Simulation summary

r2SCAN meta-GGA gives triclinic HgGa<sub>2</sub>SeS<sub>3</sub> (space group P1) a ΔE<sub>f</sub> of -0.66 eV/atom.